Computed values

At the r²SCAN+rVV10 level, the reaction H(g) + H* → H2(g) (abstraction by a radical) at a surface Si atom on H-covered Si(001)-2×1, with one P atom just under the site (2.36 nm² cell) shows a ZPE contribution to the adsorption energy of the precursor state before reaction of 0.00 eV and a ZPE contribution to the overall reaction energy, with reactants and products both at infinite separation of 0.06 eV.
According to ωB97M-V//ωB97X-D3(BJ), gaseous RhF2 (name: rhodium difluoride) has a Rh 4d component of the MO emptied upon vertical ionization of 53 %, a Rh 5s component of the MO emptied upon vertical ionization of 23 %, a F 2p component of the MO emptied upon vertical ionization of 20 %, a weight of the vertical-ionisation hole orbital outside the span of the occupied free-atom shells of 4 % and a r.m.s. radius of the orbital that loses an electron on vertical ionisation of 1.3 Å.
At the rev-vdW-DF2 level, COH* → OH* + C* on Mo(321) (remark: not checked against measurements) shows a reaction energy relative to isolated adsorbed species, without coadsorbate interactions of -1.76 eV.
At the DD-RSH-CAM level, O substituting for F in rhombohedral aluminium trifluoride (remark: this method missed its lab check on levels) shows a zero-phonon energy for hole capture at a centre of charge -1 of 8.91 eV, a structural relaxation energy after a defect of charge -1 captures a hole of 2.07 eV, an average phonon energy for hole capture in charge state -1 of 85 meV, a Huang–Rhys factor S (lower bound, hole capture, q = -1) of 24.5, a classical hole capture barrier from the configuration coordinate diagram (initial charge -1) of 5.65 eV and a photoluminescence peak energy for radiative recombination of a valence-band hole with the defect in charge state -1 of 6.84 eV.